The reaction MoCl4* + H2 → MoHCl3* + HCl on amorphous SiO2 with 4.1 OH per square nanometre, following O-H* + MoCl5 → O-MoCl4* + HCl (1.45 nm² periodic slab, gas held at 10 Pa) was studied in transition-state theory on HSE06-D3(BJ)//r2SCAN+rVV10 (remark: not checked against measurements; from a constrained structure, not a true saddle; one patch of a glass that a learned potential made; the precursor's own reaction is doubtful; the slab has a lower form; with estimated vibrations), where its log10 of the net rate per site in s⁻¹, ignoring competing reactions (150 °C) equals -4.7, its log10 of the net rate per site in s⁻¹, ignoring competing reactions (250 °C) equals -3.1, its log10 of the net rate per site in s⁻¹, ignoring competing reactions (350 °C) equals -1.9 and its log10 of the net rate per site in s⁻¹, ignoring competing reactions (450 °C) equals -1.1.